diamond cubic elemental silicon (Fd-3m, cubic), pair made of tellurium on a lattice site and the fluorine interstitial (Te_Si–Fᵢ), charge +1, C3v symmetry, atom: the defect's F, with 1 Si as neighbours by r²SCAN → Einstein frequency along the stiffest axis (all other atoms fixed) 505 cm^-1, ν̃_E (intermediate-stiffness axis, all other atoms fixed) 267 cm^-1, lowest principal Einstein frequency of the atom with the rest of the lattice held fixed 265 cm^-1
α-quartz silicon(IV) oxide, hydrogen interstitial (Hᵢ), charge +1, C1 symmetry, atom: the defect's H, with 1 O as neighbours by r²SCAN (remark: may depend on the cell's size and k-points) → Einstein frequency along the stiffest axis (all other atoms fixed) 3087 cm^-1, ν̃_E (intermediate-stiffness axis, all other atoms fixed) 1255 cm^-1, lowest principal Einstein frequency of the atom with the rest of the lattice held fixed 673 cm^-1
beta-gallium sesquioxide (C2/m, monoclinic), oxygen interstitial (Oᵢ), charge -2, Cs symmetry, atom: the defect's O, with 4 Ga and 3 O as neighbours by HSE06 at r²SCAN's lattice → Einstein wavenumber ν̃_E in the stiffest direction with the remaining atoms held fixed (supercell of 80 sites, one k-point) 520 cm^-1
4H-carborundum, pair made of a carbon interstitial and a carbon interstitial (Cᵢ–Cᵢ), 4H polytype, charge 0, Cs symmetry, atom: the other of the defect's two C, with 2 C and 2 Si as neighbours by r²SCAN → Einstein frequency along the stiffest axis (all other atoms fixed) 1201 cm^-1, ν̃_E (intermediate-stiffness axis, all other atoms fixed) 1104 cm^-1, lowest principal Einstein frequency of the atom with the rest of the lattice held fixed 491 cm^-1
β-trisilicon tetranitride, pair made of a carbon atom occupying a silicon lattice site and a phosphorus atom occupying a silicon lattice site (C_Si–P_Si), charge +1, Cs symmetry, atom: the defect's P, with 4 N as neighbours by r²SCAN → Einstein frequency along the stiffest axis (all other atoms fixed) 743 cm^-1, ν̃_E (intermediate-stiffness axis, all other atoms fixed) 598 cm^-1, lowest principal Einstein frequency of the atom with the rest of the lattice held fixed 574 cm^-1
sapphire (aluminum(III) oxide), pair made of a gallium atom occupying an aluminum lattice site and the hydrogen interstitial (Ga_Al–Hᵢ), charge +1, C1 symmetry, atom: the defect's H, with 1 O as neighbours by r²SCAN → Einstein frequency along the stiffest axis (all other atoms fixed) 3099 cm^-1, ν̃_E (intermediate-stiffness axis, all other atoms fixed) 1242 cm^-1, lowest principal Einstein frequency of the atom with the rest of the lattice held fixed 805 cm^-1
monoclinic hafnium(IV) oxide, pair made of an aluminum atom occupying a hafnium lattice site and a silicon atom occupying a hafnium lattice site (Al_Hf–Si_Hf), charge -1, C1 symmetry, atom: the defect's Si, with 4 O as neighbours by r²SCAN → Einstein frequency along the stiffest axis (all other atoms fixed) 663 cm^-1, ν̃_E (intermediate-stiffness axis, all other atoms fixed) 629 cm^-1, lowest principal Einstein frequency of the atom with the rest of the lattice held fixed 528 cm^-1
wurtzite gallium mononitride, lithium atom occupying a gallium lattice site (Li_Ga), charge 0, Cs but nearly C3v symmetry, atom: the defect's Li, with 4 N as neighbours by r²SCAN → Einstein frequency along the stiffest axis (all other atoms fixed) 473 cm^-1, ν̃_E (intermediate-stiffness axis, all other atoms fixed) 391 cm^-1, lowest principal Einstein frequency of the atom with the rest of the lattice held fixed 320 cm^-1